- GeTe, (100) slab, thickness of about 12 Å, with substitution of the outermost Ge by Cd: r2SCAN+rVV10 electronic density of states near the Fermi level (within about 0.2 eV) 0.251 states/eV per atom
- orthorhombic Si$_{2}$TiZr (Pmc2$_{1}$, no. 26), (010) slab, 15.5-Å-thick slab: optB88-vdW electronic density of states near the Fermi level (within about 0.2 eV) 0.630 states/eV per atom
- tetragonal IrZr$_{2}$ (I4/mcm, no. 140), (101) slab, 6.4-Å-thick slab: optB88-vdW electronic density of states near the Fermi level (within about 0.2 eV) 1.264 states/eV per atom
- In2GaS4 (P3m1): PBE+D3(BJ) electronic density of states near the Fermi level (within about 0.2 eV) 0.425 states/eV per atom
- orthorhombic AuIn$_{4}$ (Ccce, no. 68), (110) slab, 8.5-Å-thick slab: PBEsol (remark: doubtful) electronic density of states near the Fermi level (within about 0.2 eV) 0.385 states/eV per atom
- Ba3Al3SiGe2 (R32): PBEsol electronic density of states near the Fermi level (within about 0.2 eV) 0.557 states/eV per atom
- MnP-type PdSn, (010) slab, 4.0-Å-thick slab: LDA (remark: doubtful) electronic density of states near the Fermi level (within about 0.2 eV) 0.351 states/eV per atom
- hcp Co (P6$_{3}$/mmc, no. 194), (10-10) slab, 10.8-Å-thick slab: PBE electronic density of states near the Fermi level (within about 0.2 eV) 0.945 states/eV per atom, spin polarisation near the Fermi level -68.61 %, maximum site-projected spin moment 1.845 μ_B
- IrPtO4 (Cmmm), (100) surface, 9.7 Å film: PBE electronic density of states near the Fermi level (within about 0.2 eV) 0.716 states/eV per atom
- monoclinic S$_{4}$VW (C2/m, no. 12), 2D sheet, 2L: PBE+D3(BJ) electronic density of states near the Fermi level (within about 0.2 eV) 0.519 states/eV per atom
- C54 TiSi2 (Fddd): vdW-DF-cx electronic density of states near the Fermi level (within about 0.2 eV) 0.364 states/eV per atom
- monoclinic MnNbSi$_{2}$ (P2$_{1}$, no. 4), (001) slab, 14.3-Å-thick slab: PBEsol electronic density of states near the Fermi level (within about 0.2 eV) 0.641 states/eV per atom, spin polarisation near the Fermi level -1.52 %, maximum site-projected spin moment 0.711 μ_B
- Ti, (0001) slab, thickness of about 12 Å, with substitution of the outermost Ti by Ta: PBEsol+SOC electronic density of states near the Fermi level (within about 0.2 eV) 1.600 states/eV per atom
- trigonal C$_{3}$Nb$_{2}$Ta (P-3m1, no. 164), (10-10) slab, 11.0-Å-thick slab: LDA electronic density of states near the Fermi level (within about 0.2 eV) 0.394 states/eV per atom
- orthorhombic C$_{5}$NbTa$_{2}$V$_{2}$ (Immm, no. 71): PBEsol electronic density of states near the Fermi level (within about 0.2 eV) 0.442 states/eV per atom
- beta-Sn (I41/amd), (100) surface, 14.6 Å film: PBEsol electronic density of states near the Fermi level (within about 0.2 eV) 0.576 states/eV per atom
- WTiO4 (I-4m2), (100) surface, 7.8 Å film: r2SCAN (remark: doubtful) electronic density of states near the Fermi level (within about 0.2 eV) 0.123 states/eV per atom
- tetragonal IrO$_{4}$W (P-42$_{1}$m, no. 113), (100) slab, 6.9-Å-thick slab: LDA electronic density of states near the Fermi level (within about 0.2 eV) 0.374 states/eV per atom
- TiIrO4 (Cmmm), (100) surface, 12.7 Å film: r2SCAN+D3(BJ)-ATM electronic density of states near the Fermi level (within about 0.2 eV) 0.444 states/eV per atom
- MnRh, (110) slab, thickness of about 8 Å, with substitution of the outermost Mn by Re: PBE electronic density of states near the Fermi level (within about 0.2 eV) 1.212 states/eV per atom, spin polarisation near the Fermi level 12.95 %, maximum site-projected spin moment 2.835 μ_B
- 1T-CNb$_{2}$S$_{2}$, 2D sheet, 3L: LDA electronic density of states near the Fermi level (within about 0.2 eV) 0.280 states/eV per atom
- NaYAgIn, (110) film, about 8 Å thick, with Cd for the outermost In: PBEsol electronic density of states near the Fermi level (within about 0.2 eV) 0.803 states/eV per atom
- Janus PtSSe (P3m1), sheet, 4 layers: PBE+D3(BJ) (remark: doubtful) electronic density of states near the Fermi level (within about 0.2 eV) 0.159 states/eV per atom
- trigonal PtSb$_{2}$ (P-3m1, no. 164): optB88-vdW electronic density of states near the Fermi level (within about 0.2 eV) 0.597 states/eV per atom, ⟨v$_{F}$⟩ 8.442 10⁵ m/s
- Ni2PAs (C2/m), (010) surface, 3.5 Å film: RPBE (remark: doubtful) electronic density of states near the Fermi level (within about 0.2 eV) 0.407 states/eV per atom
- hexagonal HfTi$_{3}$ (P6$_{3}$/mmc, no. 194): LDA electronic density of states near the Fermi level (within about 0.2 eV) 1.215 states/eV per atom
- monoclinic HfN$_{2}$Zr (C2/m, no. 12), (010) slab, 8.1-Å-thick slab: r2SCAN (remark: doubtful) electronic density of states near the Fermi level (within about 0.2 eV) 0.584 states/eV per atom
- MnP-type IrSi (Pnma, no. 62), (001) slab, 9.4-Å-thick slab: PBEsol electronic density of states near the Fermi level (within about 0.2 eV) 0.534 states/eV per atom
- GeLaPt$_{2}$Si, (010) slab, film thickness ca. 11 Å, Miller indices {100} in the underlying tetragonal lattice, Sc substitution at the outermost La positions: PBEsol electronic density of states near the Fermi level (within about 0.2 eV) 0.521 states/eV per atom
- orthorhombic AlSiY (Cmcm, no. 63), (110) slab, 11.2-Å-thick slab: PBE electronic density of states near the Fermi level (within about 0.2 eV) 0.460 states/eV per atom
- orthorhombic Bi$_{2}$Ca (Cmcm, no. 63): PBE electronic density of states near the Fermi level (within about 0.2 eV) 0.375 states/eV per atom
- trigonal Co$_{2}$NiSi$_{6}$ (P-3m1, no. 164), (11-20) slab, 5.6-Å-thick slab: LDA electronic density of states near the Fermi level (within about 0.2 eV) 0.520 states/eV per atom